Computed values

compound	system	method	remark	result
V_O with added F near the a-HfO2/a-Al2O3 interface	1.9 Å into the a-HfO2 from interface 1	DFT (r2SCAN)	one site in one model; a metastable level in HSE06; the glass itself may hold the carrier; the same calculation in HSE06 missed its lab check	ε(0/-1) − E_VBM, a-HfO2 3.64 eV
V_O–2H complex near the interface of a-HfO2 on a-SiO2	0.8 Å into the a-SiO2 from interface 1	hybrid DFT (HSE06)	one site in one model; the passivant doesn't stay bonded at the defect; an unsure charge correction; this method missed its lab check	ε(+4/+2) − E_VBM, a-HfO2 1.91 eV